DFT results

the reaction Al(CH3)3* + MoI4* → Al(CH3)3I* + MoI3* on Mo(110) by harmonic transition-state theory on RPBE//rev-vdW-DF2 (remark: an adsorbate has partly split; a pose with a barely broken bond is lower; a bond is so stretched that an adsorbate may be little more than its pieces; close to its periodic image, so may depend on the cell's size; a lower minimum than the products' lies just after the saddle; only an estimate, as no saddle converged; a reactant or product has no intact minimum) → base-10 logarithm of the per-site reverse rate constant in s⁻¹ at 300 °C and unit coverages 8.8